First-principles data

formula & symmetry & method & average volume per atom [Å³/atom] \\
\hline
C18H20N2 & P21/c & r2SCAN+rVV10 & 9 \\
Mg2Ni3Sb & R-3m, #166 & r2SCAN & 15 \\